Computed values

an O vacancy near the interface of amorphous Al2O3 on monolayer WSe2, 5.8 Å into the amorphous Al2O3 from interface 1, at a site bonded to 4 Al; r²SCAN+rVV10 (remark: one site in one model; one charge is only metastable; the glass itself may hold the carrier; an unsure charge correction; a lower structure may be missing; the same calculation in HSE06 missed its lab check); thermodynamic charge transition level ε(+2/+1) relative to the valence band maximum of monolayer WSe2 2.35 eV; thermodynamic charge transition level ε(+2/0) relative to the valence band maximum of monolayer WSe2 1.75 eV
V_O near the interface of amorphous HfO2 deposited on monolayer WSe2, 2.0 Å into the amorphous HfO2 from interface 1, at a site bonded to 3 Hf; TASK (remark: one site in one model; one charge is only metastable; the defect moves or rebonds away from this site; includes a wider rearrangement of the stack; a lower structure may be missing; the same calculation in HSE06 missed its lab check); thermodynamic charge transition level ε(+2/+1) relative to the valence band maximum of monolayer WSe2 2.29 eV; thermodynamic charge transition level ε(+2/0) relative to the valence band maximum of monolayer WSe2 2.02 eV